Compound, Space group, System, Theory, Remark, Result
Ti3VCrN5, R3m, -, DFT-HSE06, -, "near-Fermi-level density of states (DOS, window half-width ≈ 0.2 eV) 0.211 states/eV per atom; spin polarization P close to the Fermi level -36.06 %; largest atomic spin magnetic moment 2.513 μ_B"
zinc diselenide, Fm-3m, -, DFT-HSE06, -, "near-Fermi-level density of states (DOS, window half-width ≈ 0.2 eV) 0.484 states/eV per atom; mean Fermi speed 10.41 10⁵ m/s"
PdPtSi2, P21/m, "(100) biaxial strain, ε_∥ = -3%, ε_⊥ = 0", SCAN, -, "near-Fermi-level density of states (DOS, window half-width ≈ 0.2 eV) 0.230 states/eV per atom"
YCoGa5, P4/mmm, -, DFT-HSE06, -, "near-Fermi-level density of states (DOS, window half-width ≈ 0.2 eV) 0.200 states/eV per atom"
tin, C2/m, -, r2SCAN+rVV10, -, "near-Fermi-level density of states (DOS, window half-width ≈ 0.2 eV) 0.042 states/eV per atom"
IrV4Nb, F-43m, with the lattice vectors of NbV4Co, optPBE-vdW, -, "near-Fermi-level density of states (DOS, window half-width ≈ 0.2 eV) 1.325 states/eV per atom"
Cu5Ti, F-43m, uniaxial strain ∥ [110]: +0.5%, DFT (LDA), -, "near-Fermi-level density of states (DOS, window half-width ≈ 0.2 eV) 0.708 states/eV per atom"
Mo2WNi3AlGe2, Pm, -, DFT-r2SCAN, -, "near-Fermi-level density of states (DOS, window half-width ≈ 0.2 eV) 0.805 states/eV per atom"
L11 PtCu, R-3m, -0.8% biaxial strain in the (10-10) plane, DFT-PBEsol, -, "near-Fermi-level density of states (DOS, window half-width ≈ 0.2 eV) 0.427 states/eV per atom; mean Fermi speed 7.335 10⁵ m/s; E_strain 2.222 meV per atom; average in-plane stress (σ_xx + σ_yy)/2 (tensile > 0) -3.139 GPa"
Bi2PbLa, P4/mmm, -, LDA (VWN), doubtful, "near-Fermi-level density of states (DOS, window half-width ≈ 0.2 eV) 0.647 states/eV per atom; mean Fermi speed 6.524 10⁵ m/s"
SnGe3Pb6, Imm2, -, AM05, -, "near-Fermi-level density of states (DOS, window half-width ≈ 0.2 eV) 0.208 states/eV per atom"
Sc2PSe, Pmmn, -0.75% biaxial strain in the (001) plane, DFT-r2SCAN, -, "near-Fermi-level density of states (DOS, window half-width ≈ 0.2 eV) 0.322 states/eV per atom; E_strain 1.376 meV per atom; average in-plane stress (σ_xx + σ_yy)/2 (tensile > 0) -1.543 GPa"
PdPt2Ta, Pmmn, "(001) biaxial strain, ε_∥ = +1.6%, ε_⊥ = 0", vdW-DF-C09, -, "near-Fermi-level density of states (DOS, window half-width ≈ 0.2 eV) 0.457 states/eV per atom"
V6Cu3Ag, Amm2, -1% biaxial strain in the (100) plane, vdW-DF2, -, "near-Fermi-level density of states (DOS, window half-width ≈ 0.2 eV) 0.798 states/eV per atom"
TaTi, Pmmn, with the lattice vectors of TiMo, DFT-PBEsol, -, "near-Fermi-level density of states (DOS, window half-width ≈ 0.2 eV) 1.473 states/eV per atom; G_Hill 40.34 GPa; E_Hill 113.6 GPa; Hill-averaged Poisson ratio 0.408; isotropic aggregate V_P 4.634 km s⁻¹; aggregate shear-wave velocity V_S 1.824 km s⁻¹"
Zr3Te2, I4/mmm, -3% biaxial strain in the (001) plane, MS-PBEl, -, "near-Fermi-level density of states (DOS, window half-width ≈ 0.2 eV) 0.536 states/eV per atom"
In5RhSc, P4/mmm, -, SCAN, -, "near-Fermi-level density of states (DOS, window half-width ≈ 0.2 eV) 0.293 states/eV per atom"
ZrTaNb, P3m1, -3.6% biaxial strain in the (0001) plane, WC, -, "near-Fermi-level density of states (DOS, window half-width ≈ 0.2 eV) 1.254 states/eV per atom; mean Fermi speed 3.186 10⁵ m/s; E_strain 32.13 meV per atom; average in-plane stress (σ_xx + σ_yy)/2 (tensile > 0) -7.427 GPa"
TaNb9, P4/mmm, +2% biaxial strain in the (001) plane, DFT-PBEsol, "doubtful: the k-mesh, or the interpolation on it, may be too coarse", "near-Fermi-level density of states (DOS, window half-width ≈ 0.2 eV) 1.553 states/eV per atom"
GaRuPdHf, F-43m, -, WC, -, "near-Fermi-level density of states (DOS, window half-width ≈ 0.2 eV) 0.657 states/eV per atom; mean Fermi speed 4.094 10⁵ m/s"
MnBaAs, P4/nmm, -, TASK, -, "near-Fermi-level density of states (DOS, window half-width ≈ 0.2 eV) 0.418 states/eV per atom; spin polarization P close to the Fermi level -56.74 %; largest atomic spin magnetic moment 4.010 μ_B"
TlIn3Pt4, Fmmm, -, optPBE-vdW, -, "near-Fermi-level density of states (DOS, window half-width ≈ 0.2 eV) 0.414 states/eV per atom"
MgFePd6, P4/mmm, -, MVS, -, "near-Fermi-level density of states (DOS, window half-width ≈ 0.2 eV) 0.797 states/eV per atom; spin polarization P close to the Fermi level -30.64 %; largest atomic spin magnetic moment 3.476 μ_B"
AlPt2Ti, P4/mmm, -, v2-sregTM, -, "near-Fermi-level density of states (DOS, window half-width ≈ 0.2 eV) 0.739 states/eV per atom; mean Fermi speed 3.540 10⁵ m/s"
Al5Ni4Co, P3m1, 8 GPa, MS1, -, "near-Fermi-level density of states (DOS, window half-width ≈ 0.2 eV) 0.525 states/eV per atom; spin polarization P close to the Fermi level -18.53 %; largest atomic spin magnetic moment 1.460 μ_B"
SnCuPd2, Fm-3m, 4 GPa, optPBE-vdW, -, "near-Fermi-level density of states (DOS, window half-width ≈ 0.2 eV) 0.391 states/eV per atom; mean Fermi speed 9.036 10⁵ m/s; enthalpy relative to the P4/mmm phase -28.03 meV per atom"
Rh7Al, Fm-3m, "-2.25% biaxial strain in the (001) plane, other dimensions held", BEEF-vdW, -, "near-Fermi-level density of states (DOS, window half-width ≈ 0.2 eV) 1.010 states/eV per atom; E_strain 25.48 meV per atom; average in-plane stress (σ_xx + σ_yy)/2 (tensile > 0) -13.11 GPa"
Ga2AuPdCa, I-4m2, 2.5 GPa, DFT (LDA), -, "near-Fermi-level density of states (DOS, window half-width ≈ 0.2 eV) 0.459 states/eV per atom"
Hf2O3, C2/m, -, DFT (LDA), -, "near-Fermi-level density of states (DOS, window half-width ≈ 0.2 eV) 0.349 states/eV per atom"
Ru2SrSe6, P-31m, -, LAK, -, "near-Fermi-level density of states (DOS, window half-width ≈ 0.2 eV) 0.254 states/eV per atom"
CuPt5Co4, P4/mmm, +2% (001) biaxial strain, DFT (LDA), -, "near-Fermi-level density of states (DOS, window half-width ≈ 0.2 eV) 1.114 states/eV per atom; spin polarization P close to the Fermi level -55.92 %; largest atomic spin magnetic moment 1.867 μ_B; magnetocrystalline anisotropy energy (MAE, easy axis positive) 0.445 meV per atom; magnetocrystalline anisotropy constant K (K > 0 for an easy axis) 5.542 MJ/m³; m_L (most magnetic element) 0.082 μ_B"
YIrSi3, I4mm, -, DFT-PBEsol, -, "near-Fermi-level density of states (DOS, window half-width ≈ 0.2 eV) 0.292 states/eV per atom"